DFT results

- molybdenite (molybdenum disulfide) (P63/mmc, no. 194), defect pair of Se on the S site and H in an interstitial position, 2H polytype, at the measured lattice, charge -1, Cs symmetry: r²SCAN hydrogen–sulfur bond distance in the defect center 1.438 angstrom, total spin magnetic moment 0 μ_B